DFT results

Calculations on gaseous SnCl(OMe)⁻ (doublet, anion of: chloro(methoxo)tin) with ωB97X-D3(BJ) yield a Sn-Cl distance of 2.515 Å, a Sn-O distance of 2.048 Å and a Cl-Sn-O angle of 95 degrees.

Calculations on gaseous SnCl2(NH3)⁺ (doublet, cation of: amminedichlorotin) with ωB97X-D3(BJ) yield a Sn-Cl distance (center to ligand) of 2.278 Å, a Sn-N distance of 2.245 Å, a Cl-Sn-Cl angle of 115 degrees and a Cl-Sn-N angle of 96 degrees.

Calculations on gaseous SnCl2Br2⁺ (doublet, cation of: dibromodichlorotin) with ωB97X-D3(BJ) yield a Sn-Cl distance (center to ligand) of 2.231 Å, a Sn-Br distance (center to ligand) of 2.489 Å, a Br-Sn-Br angle of 72 degrees, a Br-Sn-Cl angle of 114 degrees and a Cl-Sn-Cl angle of 119 degrees.

Calculations on the gas-phase ligand exchange SnCl2 + AlH3 → SnHCl + AlH2Cl with ωB97X-D3(BJ) yield a Sn-Cl distance (reacting bond in the first reactant) of 2.35 Å, a Sn-Cl Mayer bond order (reacting bond in the first reactant) of 1.01, a Hirshfeld charge on the Sn in the first reactant of 0.49 e, a Al-H distance (reacting bond in the second reactant) of 1.59 Å, a Al-H Mayer bond order (reacting bond in the second reactant) of 0.95 and a Hirshfeld charge on the Al in the second reactant of 0.49 e.